First-principles data

[r2SCAN+rVV10] antipolar orthorhombic (Pbca) ZrO2 with S on 3.12% of the anion sites, stress-free, Zr32O62S2 cell: cell volume normalised by the number of cation sites = 34.26 Å³
[r2SCAN+rVV10] layered hexagonal (held flat) AlN with Si on 6.25% of the cation sites and compensating vacancies on 2.08% of the cation sites, clamped to the wurtzite phase's (0001) plane at -3% biaxial strain, one quasi-random Al44Si3N48 cell: cell volume normalised by the number of cation sites = 18.25 Å³, c-to-a ratio = 1.558, mean in-plane stress (tensile positive) = -52.5 GPa
[r2SCAN+rVV10] t-ZrO2:Ho (P42/nmc) with 12.5% Ho on the cation sublattice and 3.12% charge-compensating V_O on the O sublattice, relaxed lattice parameters and positions (zero stress), one Zr28Ho4O62 SQS, no configurational averaging: cell volume normalised by the number of cation sites = 33.87 Å³
[r2SCAN+rVV10] HfO2:Sc (Pca2₁, 6.25% cation-site substitution, 1.56% of O sites vacant for charge balance), (111) film, +2% biaxial strain, Hf30Sc2O63 SQS cell, homogeneous polarization switching with polar and spacer layers interchanged (remark: another path to the same state is lower): V‡ per cation site = 35.25 Å³, theoretical energy gap (at the transition state) = 4.21 eV
[r2SCAN+rVV10] ZrO2:La (Pca2₁, 6.25% cation-site substitution, 1.56% of O sites vacant for charge balance), (001) thin film, in-plane biaxial strain -1%, one Zr30La2O63 quasirandom supercell, homogeneous ferroelectric switching along the Pbcm path in which O²⁻ penetrates the cation planes: V‡ per cation site = 33.63 Å³, theoretical energy gap (at the transition state) = 3.78 eV
[r2SCAN+rVV10] wz-GaN with a cation-site Cr concentration of 25%, σ = 0, Ga36Cr12N48 SQS (one configuration), homogeneous P reversal, wurtzite → h-BN-like → inverted wurtzite (remark: an electronic state is unsure): V‡ per cation site = 21.81 Å³, ratio of lattice constants c/a at the transition state = 1.322
[r2SCAN+rVV10] AlN in the flat-layer P6_3/mmc-type hexagonal structure (planarity imposed), with Mg on 25% and W on 8.33% of cation sites, relaxed lattice parameters and positions (zero stress), one Al32Mg12W4N48 SQS, no configurational averaging: cell volume normalised by the number of cation sites = 20.97 Å³, c-to-a ratio = 1.239
[r2SCAN+rVV10] HfO2:Y (Pca2₁, 12.5% cation-site substitution, 3.12% of O sites vacant for charge balance), (001) thin film, in-plane biaxial strain 0%, one Hf28Y4O62 quasirandom supercell, homogeneous ferroelectric switching along the Pbcm path in which O²⁻ penetrates the cation planes: V‡ per cation site = 33.43 Å³, theoretical energy gap (at the transition state) = 3.78 eV